C₁₂H₁₂N₂O₅ (P1̄) | r2SCAN+rVV10 | mean Bader charge (C): 0.38 e | mean Bader charge (H): 0.08 e | mean Bader charge (O): -0.92 e | mean Bader charge (N): -0.48 e
Ti₂V₄Ga₃N₃ (C2/c) | r²SCAN | mean Bader charge (Ti): 1.52 e | mean Bader charge (V): 1.18 e | mean Bader charge (Ga): -0.80 e | mean Bader charge (N): -1.79 e